Relaxed structures from a DFT study of Ru (Fm-3m); in biaxial tension in (111)

They can include metastable forms, forms that only their symmetry keeps from distorting, and reference structures, such as a clean host or a free molecule. Many lattices were held, and may come from another functional.

The crystal (Ru), relaxed in r2SCAN with its biaxial tensile strain held at 0.8% and its other strains free:
{"group": "R-3m", "cell": {"a": 2.698, "c": 6.531}, "sites": [["Ru", "3a", 0, 0, 0]]}

The crystal (Ru), relaxed in r2SCAN with its biaxial tensile strain held at 2% and its other strains free:
{"group": "R-3m", "cell": {"a": 2.73, "c": 6.495}, "sites": [["Ru", "3a", 0, 0, 0]]}

The crystal (Ru), relaxed in r2SCAN with its biaxial tensile strain held at 4% and its other strains free:
{"group": "R-3m", "cell": {"a": 2.783, "c": 6.44}, "sites": [["Ru", "3a", 0, 0, 0]]}

The crystal (Ru), relaxed in r2SCAN with its biaxial tensile strain held at 6% and its other strains free:
{"group": "R-3m", "cell": {"a": 2.837, "c": 6.381}, "sites": [["Ru", "3a", 0, 0, 0]]}

The crystal (Ru), relaxed in r2SCAN with its biaxial tensile strain held at 8% and its other strains free:
{"group": "R-3m", "cell": {"a": 2.89, "c": 6.318}, "sites": [["Ru", "3a", 0, 0, 0]]}

The crystal (Ru), relaxed in r2SCAN with its biaxial tensile strain held at 10% and its other strains free:
{"group": "R-3m", "cell": {"a": 2.944, "c": 6.25}, "sites": [["Ru", "3a", 0, 0, 0]]}

The crystal (Ru), relaxed in r2SCAN with its biaxial tensile strain held at 12% and its other strains free:
{"group": "R-3m", "cell": {"a": 2.997, "c": 6.175}, "sites": [["Ru", "3a", 0, 0, 0]]}

The crystal (Ru), relaxed in r2SCAN with its biaxial tensile strain held at 16% and its other strains free:
{"group": "R-3m", "cell": {"a": 3.104, "c": 5.95}, "sites": [["Ru", "3a", 0, 0, 0]]}

The crystal (Ru), relaxed in r2SCAN with its biaxial tensile strain held at 15% and its other strains free:
{"group": "R-3m", "cell": {"a": 3.078, "c": 6.022}, "sites": [["Ru", "3a", 0, 0, 0]]}

The crystal (Ru), relaxed in r2SCAN with its biaxial tensile strain held at 14% and its other strains free:
{"group": "R-3m", "cell": {"a": 3.051, "c": 6.081}, "sites": [["Ru", "3a", 0, 0, 0]]}

The crystal (Ru), relaxed in PBEsol with its biaxial tensile strain held at 0.8% and its other strains free:
{"group": "R-3m", "cell": {"a": 2.686, "c": 6.503}, "sites": [["Ru", "3a", 0, 0, 0]]}

The crystal (Ru), relaxed in PBEsol with its biaxial tensile strain held at 2% and its other strains free:
{"group": "R-3m", "cell": {"a": 2.718, "c": 6.468}, "sites": [["Ru", "3a", 0, 0, 0]]}

The crystal (Ru), relaxed in PBEsol with its biaxial tensile strain held at 4% and its other strains free:
{"group": "R-3m", "cell": {"a": 2.772, "c": 6.412}, "sites": [["Ru", "3a", 0, 0, 0]]}

The crystal (Ru), relaxed in PBEsol with its biaxial tensile strain held at 6% and its other strains free:
{"group": "R-3m", "cell": {"a": 2.825, "c": 6.354}, "sites": [["Ru", "3a", 0, 0, 0]]}

The crystal (Ru), relaxed in PBEsol with its biaxial tensile strain held at 8% and its other strains free:
{"group": "R-3m", "cell": {"a": 2.878, "c": 6.292}, "sites": [["Ru", "3a", 0, 0, 0]]}

The crystal (Ru), relaxed in PBEsol with its biaxial tensile strain held at 10% and its other strains free:
{"group": "R-3m", "cell": {"a": 2.932, "c": 6.223}, "sites": [["Ru", "3a", 0, 0, 0]]}

The crystal (Ru), relaxed in PBEsol with its biaxial tensile strain held at 12% and its other strains free:
{"group": "R-3m", "cell": {"a": 2.985, "c": 6.149}, "sites": [["Ru", "3a", 0, 0, 0]]}

The crystal (Ru), relaxed in PBEsol with its biaxial tensile strain held at 16% and its other strains free:
{"group": "R-3m", "cell": {"a": 3.092, "c": 5.931}, "sites": [["Ru", "3a", 0, 0, 0]]}

The crystal (Ru), relaxed in PBEsol with its biaxial tensile strain held at 15% and its other strains free:
{"group": "R-3m", "cell": {"a": 3.065, "c": 5.999}, "sites": [["Ru", "3a", 0, 0, 0]]}

The crystal (Ru), relaxed in PBEsol with its biaxial tensile strain held at 14% and its other strains free:
{"group": "R-3m", "cell": {"a": 3.038, "c": 6.056}, "sites": [["Ru", "3a", 0, 0, 0]]}

The crystal (Ru), relaxed in RPBE with its biaxial tensile strain held at 0.8% and its other strains free:
{"group": "R-3m", "cell": {"a": 2.729, "c": 6.608}, "sites": [["Ru", "3a", 0, 0, 0]]}

The crystal (Ru), relaxed in RPBE with its biaxial tensile strain held at 2% and its other strains free:
{"group": "R-3m", "cell": {"a": 2.762, "c": 6.573}, "sites": [["Ru", "3a", 0, 0, 0]]}

The crystal (Ru), relaxed in RPBE with its biaxial tensile strain held at 4% and its other strains free:
{"group": "R-3m", "cell": {"a": 2.816, "c": 6.52}, "sites": [["Ru", "3a", 0, 0, 0]]}

The crystal (Ru), relaxed in RPBE with its biaxial tensile strain held at 6% and its other strains free:
{"group": "R-3m", "cell": {"a": 2.87, "c": 6.462}, "sites": [["Ru", "3a", 0, 0, 0]]}

The crystal (Ru), relaxed in RPBE with its biaxial tensile strain held at 8% and its other strains free:
{"group": "R-3m", "cell": {"a": 2.924, "c": 6.402}, "sites": [["Ru", "3a", 0, 0, 0]]}

The crystal (Ru), relaxed in RPBE with its biaxial tensile strain held at 10% and its other strains free:
{"group": "R-3m", "cell": {"a": 2.978, "c": 6.337}, "sites": [["Ru", "3a", 0, 0, 0]]}

The crystal (Ru), relaxed in RPBE with its biaxial tensile strain held at 12% and its other strains free:
{"group": "R-3m", "cell": {"a": 3.032, "c": 6.264}, "sites": [["Ru", "3a", 0, 0, 0]]}

The crystal (Ru), relaxed in RPBE with its biaxial tensile strain held at 16% and its other strains free:
{"group": "R-3m", "cell": {"a": 3.141, "c": 6.054}, "sites": [["Ru", "3a", 0, 0, 0]]}

The crystal (Ru), relaxed in RPBE with its biaxial tensile strain held at 14% and its other strains free:
{"group": "R-3m", "cell": {"a": 3.087, "c": 6.175}, "sites": [["Ru", "3a", 0, 0, 0]]}
